DFT results

compound, case, theory, remark, "dopant solution energy (bixbyite Gd2O3 consumed, monoclinic ZrO2 formed) [eV per Gd]", dopant-induced shift in the vacuum-level step ΔE_vac (dopant side minus far side) [eV]
M-phase (P21/c) ZrO2 (111) film with 6 layers of metal ions and vacuum on both sides, "bare, doped with 2 Gd for Zr and 1 O vacancy per 49 Å² cell, dopants in the outermost cation layer", r2SCAN+rVV10, not checked against measurements, -0.325, -0.28